compound	space group	case	functional	remark	result
W2VCN2	P-6m2, #187	molybdenum-for-tungsten substitution, substituted fraction x = 1/8	DFT (PBEsol)	-	density of states within about 0.4 eV of the Fermi level 0.341 states/eV per atom
Ti2Pd2In	P4/mbm	-	r2SCAN meta-GGA	-	volume 16.9 Å³/atom
RaCd2Sb2	P-3m1	-	PET-MAD-S 1.6 (machine-learned potential)	-	volume 34.2 Å³/atom
InZn3Ca4	I4/mmm, #139	neutral zinc vacancy (site 2 of 2), 32-atom host supercell	DFT (PBEsol)	-	density of states within about 0.4 eV of the Fermi level 0.687 states/eV per atom
PtPd2Au	C2/m	(11-20) surface, 6.9 Å film	r2SCAN meta-GGA	-	density of states within about 0.2 eV of the Fermi level 1.333 states/eV per atom
Ni3Mg2P	P63/mmc, #194	(10-10) slab, 8.5 Å slab	BEEF-vdW	doubtful: it includes the strain energy of another functional's geometry	surface energy 1.50 J/m2
Sn2SiGeTe6	P31m, #157	-	r2SCAN+rVV10	-	density 5.775 g/cm³; mean distance to the nearest neighbour 2.619 Å; lattice constant a 7.138 Å; lattice constant c 7.192 Å; mean distance from Si to its 4 nearest neighbours 2.477 Å; mean distance from Ge to its 4 nearest neighbours 2.536 Å
β-Mn-type Al2Mo3C	-	tungsten-for-molybdenum substitution, substituted fraction x = 1/12	MGGAC	-	density of states within about 0.4 eV of the Fermi level 0.607 states/eV per atom
AsOF	Pna21	Si substituting for As, 1 in 8	HSE06+D3	-	computed widest gap near the Fermi level 3.068 eV; computed gap between filled and empty levels 3.068 eV; net spin moment of the cell 1 μB; largest spin moment on one atom 0.305 μB
Mo5V2	C2/m, #12	(001) slab, 6.8 Å slab	HSE06 hybrid DFT	-	work function 3.69 eV
InCu2Mg	P63/mmc, #194	(10-10) slab, 11.3 Å slab	r2SCAN meta-GGA	-	surface energy 1.40 J/m2
Sn3Mn2O8	C2/m, #12	-	HSE06 hybrid DFT	-	energy of formation -1.71 eV/atom